Compound, Symmetry, Case, Theory, Remark, Result
Ruddlesden-Popper phase Sr2TiO4 with 2 Pb substituted for Sr in a cell of 4 formula units, -, "lowest arrangement found, stress-free, space group P-1, the ideal Ruddlesden-Popper cell's axes a ≤ b", GGA-PBEsol, not checked against measurements, length of lattice vector a 3.876 Å; unit-cell dimension b 3.900 Å; lattice constant c 12.583 Å; V_cell/Z 95.09 Å3; mean angle subtended at a shared anion by adjacent octahedral cations 175.6 °; largest departure of a unit-cell angle from 90° 1.4 °
"amorphous mixed oxide of indium, gallium and zinc in the atomic proportions 3:1:2", -, "O atom (bonded to 2 In and 1 Zn; 2.41 Å from the defect) at interstitial H (charge -1; as a hydroxyl; nearest metals In at 2.6 Å, In at 2.6 Å, Ga at 2.7 Å, Zn at 2.8 Å and In at 3.1 Å)", LAK on r2SCAN geometries, "such values missed their lab check; a learned potential made the glass; it may ionize in a larger cell; metals trap two of the electrons, and in HSE06 such forms are almost never as stable as charge +1", oxygen-17 quadrupolar coupling C_Q 2.71 MHz
gas-phase reaction CuF2 → CuF + F, -, -, ωB97M-V//PBE0-D3(BJ), -, bond-breaking enthalpy at 298 K 361.6 kJ/mol; Gibbs free energy of reaction at 298 K and 1 bar 323 kJ/mol; Gibbs free energy of reaction at 500 K and 1 bar 297 kJ/mol; Gibbs free energy of reaction at 700 K and 1 bar 271 kJ/mol
Mg3Pd, P6_3cm, r²SCAN geometry, r²SCAN, -, "resistivity–mean free path product for transport along a, constant-λ approximation 13.4 ×10⁻¹⁶ Ω m²; (ρ₀λ)_c, constant mean free path 11.7 ×10⁻¹⁶ Ω m²; ρ_0λ from the directionally averaged conductivity in the constant-mean-free-path approximation 12.8 ×10⁻¹⁶ Ω m²"
NiAs-type IrSb, -, r²SCAN geometry, LAK + Boltzmann transport with a constant mean free path, the same calculation in r2SCAN missed its lab check; the lattice has imaginary phonons at 295 K in one or more functionals; a component's sign depends on the scattering that is assumed, "ordinary Hall coefficient R_0 at 295 K in a weak field parallel to a (negative for electron-like carriers) -0.256 ×10⁻¹⁰ m³/C; R_H (ordinary, B → 0, B ∥ c, T = 295 K, negative if electron-like) 1.10 ×10⁻¹⁰ m³/C; 295 K ordinary Hall coeff. (low field, avg. over directions, − for electrons, + for holes) 0.197 ×10⁻¹⁰ m³/C"
pristine Cu(111), -, "reaction [C6H6N]* + HfCpCl3 → Cl* + [C6H6N]Hf(C5H5)Cl2 (HfCpCl3 = trichloro(cyclopentadienyl)hafnium) at a full inhibitor layer of aniline (bound by aniline → C6H6N* + ½ H2; 5.4 per nm²), 1.48 nm² periodic slab model", optB88-vdW//r2SCAN+rVV10, "not checked against measurements; a surface atom is drawn up, over an unknown barrier; an inhibitor lifts off the surface, over an unknown barrier; from a constrained structure, not a true saddle; includes a rearrangement of the surface; the top may be a constrained point on the way into the layer; the true top may be higher", transition-state energy relative to the separated reactants 0.75 eV; ΔE‡ (from the adsorbed state) 1.35 eV
amorphous In-Ga-Zn oxide (In:Ga:Zn = 3:1:1), -, "O atom (of a hydroxyl; neighbours In at 2.13 Å (which has 6 O), In at 2.35 Å (6 O), In at 2.63 Å (6 O); H at 0.991 Å; 0.99 Å from the defect) at an O vacancy holding two H (charge +2; as one H on metal and a hydroxyl; the missing O was bonded to 3 In; nearest metals In at 1.8 Å, In at 2.5 Å, In at 2.7 Å, Zn at 3.3 Å and In at 3.5 Å)", r²SCAN, "such values missed their lab check; a learned potential made the glass; the sign means little, as η is near 1", oxygen-17 quadrupolar coupling C_Q 4.66 MHz; EFG asymmetry parameter η 1
free pair of neutral manganese and nickel atoms, -, "lowest-lying state found, central collision (b = 0), energy in the centre-of-mass frame", scalar-relativistic r2SCAN, not checked against measurements, minimum approach distance at an energy of 1000 eV 0.518 Å; minimum approach distance at an energy of 3000 eV 0.3647 Å
molybdenum disilicide, I4/mmm, "vacancy-assisted Na migration, Si-site substitutional–vacancy pair, vacancy also on the Si site", optB86b-vdW on r2SCAN geometries, not checked against measurements; activation energies built on it missed their lab check, "barrier to migration parallel to the (001) plane 0.93 eV; upper bound on the barrier to 3D long-range migration, E_m 1.60 eV; highest transition-state energy among the impurity hops, referenced to the ground-state impurity–vacancy complex 0.22 eV"
anatase-type TiO2 with Ti-site co-doping by 4 Sc and 4 Sb per 8 formula units, -, "lowest-energy config. found, stress = 0, SG I-4m2, ideal anatase axes, a ≤ b", r2SCAN+rVV10, not checked against measurements, length of lattice vector a 3.916 Å; unit-cell dimension b 3.916 Å; lattice constant c 10.355 Å; V_cell/Z 39.71 Å3
"initially bare β-Si3N4(10-10), after replacing 0.8 N per nm² by 3 Cl each", -, 1.32 nm² cell, r2SCAN+rVV10, "a rebuilt layer, which a real surface needn't reach; from a provisional projection", "mean Cl-Si ICOHP for added Cl bonded to 1 Si -7.89 eV; avg. Cl-Si bond order from ICOBI, added Cl on 1 Si 0.90"
polar Pca2₁ HfO2 containing La on 6.25% of cation sites together with compensating O-site vacancies on 1.56% of O sites, -, "(111) film, ε_xx = ε_yy = +1%, single SQS cell (Hf30La2O63)", r²SCAN, not checked against measurements, "mean strain-clamped static permittivity, electronic plus ionic 24.2; static relative permittivity ε_r along the film normal at constant strain 23.2; average ion-clamped dielectric constant ε_∞ 4.67; ε_aa(0) at fixed strain, a being the long axis 21.0; low-frequency dielectric constant along [010], clamped cell 25.5; ε_33^S (static, polar axis c) 26.0"